compound; space group; method; bulk modulus B0 [GPa]
Yb4Zr3TiO12; P-1; r²SCAN; 174
K4PtO5; C2; r²SCAN; 31
rhombohedral InGeTe2; No. 166; r²SCAN+rVV10; 53
orthorhombic Ca3Zn2Ge3; No. 63; r²SCAN; 58
triclinic La7Ni8InO16(O2)8; No. 1; r²SCAN+U; 95
monoclinic Hg2Al2S5; No. 5; r²SCAN; 39
triclinic Rb2TeCl2F4; No. 2; r²SCAN; 12
orthorhombic WAl2C3; No. 36; r²SCAN; 176